DFT results

According to GGA-PBEsol, TaW2Mo (Pmmm) has a lowest zone-center optical phonon frequency (negative if imaginary) of 144.1 cm^-1.
At the PET-OMat-S (machine-learned potential) level, SnGe3 (P-3m1) (+0.8% biaxial strain in the (0001) plane) shows a lowest zone-center optical phonon frequency (negative if imaginary) of 31.49 cm^-1.
According to GGA-PBEsol, ScPtSb (F4̄3m, No. 216) (lattice fixed to that of ScNiSb) has a lowest zone-center optical phonon frequency (negative if imaginary) of 206.7 cm^-1.
According to MACE-MPA-0 (machine-learned potential), ScBiFe₂O₆ (C2/m, No. 12) has a lowest zone-center optical phonon frequency (negative if imaginary) of -279.9 cm^-1.
According to GGA-PBEsol, titanium monosilicide (Cmmm, No. 65) ((100) in-plane biaxial strain of +2.4%, no out-of-plane cell relaxation) has a lowest zone-center optical phonon frequency (negative if imaginary) of 105.9 cm^-1.
According to r²SCAN, LiIn2 (P-3m1) has a lowest zone-center optical phonon frequency (negative if imaginary) of 38.17 cm^-1.
According to GGA-PBE, Ni₂CuSn (F4̄3m, No. 216) has a lowest zone-center optical phonon frequency (negative if imaginary) of 147.7 cm^-1.
According to r²SCAN, BaWO₃ (Pm3̄m, No. 221) has a lowest zone-center optical phonon frequency (negative if imaginary) of 127.7 cm^-1.
According to PET-MAD-S 1.6 (machine-learned potential), cubic perovskite potassium tin triiodide (under 2 GPa) has a lowest zone-center optical phonon frequency (negative if imaginary) of -31.18 cm^-1.
According to PBE+D3(BJ), cesium hexaiodostannate(IV) double perovskite has a lowest zone-center optical phonon frequency (negative if imaginary) of 11.66 cm^-1.
According to r²SCAN, RuPt (P4/mmm, No. 123) ((001) in-plane biaxial strain of +1.6%, no out-of-plane cell relaxation) has a lowest zone-center optical phonon frequency (negative if imaginary) of 147.2 cm^-1.
At the GGA-PBEsol level, FePt₂Co (P4/mmm, No. 123) shows a lowest zone-center optical phonon frequency (negative if imaginary) of 96.65 cm^-1.